DFT results

r²SCAN run on HfMoSi2C4 (P3m1) finished: softest optical mode frequency at q = 0 (negative if unstable) = 40.59 cm⁻¹